First-principles data

monoclinic CaNa2Se4U (P2/m, #10) by r2SCAN+rVV10 shifted to the HSE06 gap → refractive index n (λ → ∞) 2.22, high-frequency dielectric constant 4.94, index of refraction n for 589 nm light 2.34, zero-frequency electronic birefringence Δn(0) 0.161, Δn(589 nm) 0.235, absorption threshold for vertical transitions at α = 1 μm⁻¹ 2.69 eV
orthorhombic LiNbRb2Se4 (Fddd, #70) by r2SCAN+rVV10 shifted to the HSE06 gap → refractive index n (λ → ∞) 2.22, high-frequency dielectric constant 4.95, index of refraction n for 589 nm light 2.45, zero-frequency electronic birefringence Δn(0) 0.074, Δn(589 nm) 0.137, absorption threshold for vertical transitions at α = 1 μm⁻¹ 2.58 eV
rhombohedral AmI6NaRb2 (R-3m, #166) by r2SCAN+rVV10 shifted to the HSE06 gap → refractive index n (λ → ∞) 1.87, high-frequency dielectric constant 3.51, index of refraction n for 589 nm light 1.92, zero-frequency electronic birefringence Δn(0) 0.034, Δn(589 nm) 0.673, absorption threshold for vertical transitions at α = 1 μm⁻¹ 1.85 eV
orthorhombic tungsten trioxide (Pbcn, #60) by r2SCAN shifted to the HSE06 gap → refractive index n (λ → ∞) 2.27, high-frequency dielectric constant 5.16, index of refraction n for 589 nm light 2.38, zero-frequency electronic birefringence Δn(0) 0.116, Δn(589 nm) 0.164, Abbe number (ν_d) 15 [experimental value: WO3 (P21/c): refractive index 2.5 (single crystal, 298 K, mean of principal indices, modified Chaulnes method), electronic permittivity 5 (300 K), size of the birefringence 0.42 (single crystal, 298 K, maximum birefringence, modified Chaulnes method)]